First-principles data

Calculations on Sc on Zr's site in Zr2ON2 (space group C2/m) with r2SCAN, against HSE06's band edges yield a donor transition level below the conduction band minimum of 2.10 eV, a depth of the defect's deepest level from the nearer band edge of 0.79 eV and a depth of the impurity acceptor level above the top of the valence band of 0.79 eV.
Calculations on interstitial Li in Al2SbP (space group I-42d) with a hydrogen-like model (on r2SCAN's band mass) (remark: a hydrogen-like estimate) yield a donor transition level below the conduction band minimum of 0.04 eV and a depth of the defect's deepest level from the nearer band edge of 0.04 eV.
Calculations on Se-site C ($\mathrm{C_{Se}}$) in tetragonal In$_2$TeSe$_4$ (space group I4/m) with r2SCAN+rVV10, against HSE06's band edges yield a donor transition level below the conduction band minimum of 1.54 eV, an acceptor CTL w.r.t. VBM of 1.02 eV and a depth of the defect's deepest level from the nearer band edge of 1.02 eV.
With r2SCAN, against HSE06's band edges, we obtain for an O self-interstitial ($\mathrm{O_{i}}$) in monoclinic SnGa$_4$O$_8$ (space group C2/m) a donor transition level below the conduction band minimum of 2.46 eV, an acceptor CTL w.r.t. VBM of 2.85 eV and a depth of the defect's deepest level from the nearer band edge of 1.58 eV.
Calculations on As-site Se ($\mathrm{Se_{As}}$) in tetragonal ordered BeGe$_{0.5}$Si$_{0.5}$As$_2$ (space group I$\bar{4}$) with a hydrogen-like model (on r2SCAN's band mass) (remark: a hydrogen-like estimate) yield a donor transition level below the conduction band minimum of 0.03 eV and a depth of the defect's deepest level from the nearer band edge of 0.03 eV.
With r2SCAN, against HSE06's band edges, we obtain for Co at an interstitial site ($\mathrm{Co_{i}}$) in Ga$_5$Lu$_3$O$_{12}$ garnet a donor transition level below the conduction band minimum of 1.56 eV and a depth of the defect's deepest level from the nearer band edge of 1.58 eV.
Calculations on Cd on Al's site in Ag2Al2SeS3 (space group C2) with r2SCAN, against HSE06's band edges yield a donor transition level below the conduction band minimum of 2.64 eV, an acceptor CTL w.r.t. VBM of 0.30 eV and a depth of the defect's deepest level from the nearer band edge of 0.30 eV.
With r2SCAN+rVV10, against HSE06's band edges, we obtain for Ni at an interstitial site ($\mathrm{Ni_{i}}$) in monoclinic BiSbTe$_3$ (space group P2/m) a donor transition level below the conduction band minimum of 0.62 eV and a depth of the defect's deepest level from the nearer band edge of 0.02 eV.
Calculations on Si-site N ($\mathrm{N_{Si}}$) in 4H-SiC with r2SCAN, against HSE06's band edges yield a donor transition level below the conduction band minimum of 1.31 eV, an acceptor CTL w.r.t. VBM of 2.36 eV and a depth of the defect's deepest level from the nearer band edge of 1.31 eV.
With r2SCAN, against HSE06's band edges, we obtain for Ni at an interstitial site ($\mathrm{Ni_{i}}$) in X2-Sc$_2$SiO$_5$ a donor transition level below the conduction band minimum of 2.43 eV and a depth of the defect's deepest level from the nearer band edge of 3.00 eV.
Calculations on Co at an interstitial site ($\mathrm{Co_{i}}$) in corundum-type Ta$_2$Mg$_4$O$_9$ with r2SCAN, against HSE06's band edges yield a donor transition level below the conduction band minimum of 0.56 eV, an acceptor CTL w.r.t. VBM of 5.39 eV and a depth of the defect's deepest level from the nearer band edge of 2.55 eV.
Calculations on Hf on V's site in beta-V2O5 (space group P21/m) with r2SCAN+rVV10, against HSE06's band edges yield a donor transition level below the conduction band minimum of 2.08 eV, an acceptor CTL w.r.t. VBM of 0.97 eV, a depth of the defect's deepest level from the nearer band edge of 0.97 eV, a defect-related photoluminescence (PL) peak energy of 0.93 eV and a classical energy barrier to non-radiative capture at the defect of 0.22 eV.
With r2SCAN, against HSE06's band edges, we obtain for interstitial Ni in AgCuCdGeSe4 (space group I-4) a donor transition level below the conduction band minimum of 0.25 eV and a depth of the defect's deepest level from the nearer band edge of 0.25 eV.
Calculations on Cu at an interstitial site ($\mathrm{Cu_{i}}$) in fergusonite TaYO$_4$ (space group C2/c) with r2SCAN, against HSE06's band edges yield a donor transition level below the conduction band minimum of 0.85 eV, an acceptor CTL w.r.t. VBM of 4.87 eV and a depth of the defect's deepest level from the nearer band edge of 2.43 eV.
With a hydrogen-like model (on r2SCAN's band mass), we obtain for H at an interstitial site ($\mathrm{H_{i}}$) in inverse spinel SnZn$_2$O$_4$ (space group Imma) (remark: a hydrogen-like estimate) a donor transition level below the conduction band minimum of 0.03 eV and a depth of the defect's deepest level from the nearer band edge of 0.03 eV.
Calculations on W-site Nb ($\mathrm{Nb_{W}}$) in hexagonal WN$_2$ (space group P6$_4$22) with r2SCAN, against HSE06's band edges yield a donor transition level below the conduction band minimum of 1.11 eV, a depth of the defect's deepest level from the nearer band edge of 0.48 eV and a depth of the impurity acceptor level above the top of the valence band of 0.48 eV.
With r2SCAN+rVV10, against HSE06's band edges, we obtain for Cl at an interstitial site ($\mathrm{Cl_{i}}$) in orthorhombic InAsSe$_3$ (space group Cmc2$_1$) a donor transition level below the conduction band minimum of 0.45 eV, an acceptor CTL w.r.t. VBM of 0.77 eV and a depth of the defect's deepest level from the nearer band edge of 0.45 eV.
Calculations on Ag at an interstitial site ($\mathrm{Ag_{i}}$) in monoclinic Mo$_2$Zn$_3$O$_9$ (space group P2$_1$/m) with r2SCAN, against HSE06's band edges yield a donor transition level below the conduction band minimum of 0.69 eV, a depth of the defect's deepest level from the nearer band edge of 0.69 eV and an acceptor CTL w.r.t. VBM of 3.97 eV.
With r2SCAN+rVV10, against HSE06's band edges, we obtain for interstitial Cl in HgCd3S4 (space group P-43m) a donor transition level below the conduction band minimum of 0.47 eV, an acceptor CTL w.r.t. VBM of 1.19 eV and a depth of the defect's deepest level from the nearer band edge of 0.47 eV.
With r2SCAN+rVV10, against HSE06's band edges, we obtain for Si-site Zn ($\mathrm{Zn_{Si}}$) in monoclinic SiSeS (space group P2$_1$/c) a donor transition level below the conduction band minimum of 3.27 eV.
With r2SCAN, against HSE06's band edges, we obtain for Na at an interstitial site ($\mathrm{Na_{i}}$) in tetragonal ordered Mg$_{0.5}$Zn$_{0.5}$S (space group P$\bar{4}$m2) a donor transition level below the conduction band minimum of 0.25 eV, an acceptor CTL w.r.t. VBM of 3.56 eV and a depth of the defect's deepest level from the nearer band edge of 0.25 eV.
Calculations on Ti-site La ($\mathrm{La_{Ti}}$) in orthorhombic TiIn$_2$O$_5$ (space group Pnma) with r2SCAN, against HSE06's band edges yield a donor transition level below the conduction band minimum of 2.33 eV, an acceptor CTL w.r.t. VBM of 1.36 eV and a depth of the defect's deepest level from the nearer band edge of 1.36 eV.
Calculations on Te-site Ge ($\mathrm{Ge_{Te}}$) in tetragonal AlCd$_2$AgTe$_4$ (space group I$\bar{4}$2m) with r2SCAN+rVV10, against HSE06's band edges yield a donor transition level below the conduction band minimum of 1.55 eV, an acceptor CTL w.r.t. VBM of 0.70 eV and a depth of the defect's deepest level from the nearer band edge of 0.70 eV.
With r2SCAN+rVV10, against HSE06's band edges, we obtain for Ge-site Tl ($\mathrm{Tl_{Ge}}$) in monoclinic Ge$_4$SiSe$_6$ (space group Cc) a donor transition level below the conduction band minimum of 1.56 eV, an acceptor CTL w.r.t. VBM of 0.13 eV and a depth of the defect's deepest level from the nearer band edge of 0.13 eV.